Simulation summary

Calculations on a surface Al atom (bonded to 4 N; 2.6 Å below the surface's top heavy atom; one of 6 alike) of AlN (10$\bar{1}$0) face with all top aluminum sites singly occupied by OH and all top nitrogen sites singly occupied by hydrogen with PBEsol ΔSCF on r2SCAN+rVV10 geometries (remark: its lab check passed, but had no case like this; the surface is metastable, as it has a lower form; its calibration, in a metal, may not carry over) yield a core-level Al 2p3/2 binding energy (from the vacuum level, calibrated to one measured line) of 78.32 eV.
With r2SCAN, we obtain for an In atom (bonded to 6 O; 3.76 Å from the defect) at an O vacancy holding one H (charge -1; as H on metal; the missing O was bonded to 3 In and 1 Ga; nearest metals In at 1.7 Å, Ga at 2.2 Å, In at 2.2 Å, Ga at 2.5 Å and Ga at 3.5 Å) in amorphous In-Ga-O with In:Ga = 2:1 (remark: not checked against measurements; a learned potential made the glass; metals trap two of the electrons, and in HSE06 such forms are almost never as stable as charge +1; without the cell's charged background, about 0.2 eV higher per unit of positive charge; with the core hole its sign may differ) an initial-state In 1s binding-energy shift (relative to its element's mean in the defect-free film) of -0.37 eV and an initial-state In 1s binding-energy shift (relative to the same atom without the defect) of -0.31 eV.
Calculations on a W atom occupying a Zr lattice site in t-zirconium dioxide with G0W0@r2SCAN + r2SCAN relaxation energies (remark: spin-orbit coupling matters here, and is left out; less sure for a partly filled d or f shell; the host's gap may be too narrow; not converged with the cell's size; not checked against measurements) yield a transition level above valence band (+2/+1) of 3.44 eV.
With harmonic transition-state theory on optB88-vdW//rev-vdW-DF2, we obtain for the surface reaction iPr-amd(ads) + CH$_3$OH(ads) → HiPr-amd(ads) + CH$_3$O(ads) on Co(0001) (HiPr-amd: N,N'-diisopropylacetamidine, iPr-amd: N,N'-diisopropylacetamidinate) (remark: the same calculation in rev-vdW-DF2 missed its lab check on barriers) a log10 of the forward rate constant in s⁻¹ (200 °C, per site at unit coverages) of 8.7, a log10 of the forward rate constant in s⁻¹ (300 °C, per site at unit coverages) of 9.2, a log10 of the forward rate constant in s⁻¹ (400 °C, per site at unit coverages) of 9.6 and a log10 of the backward rate constant in s⁻¹ (300 °C, per site at unit coverages) of 7.6.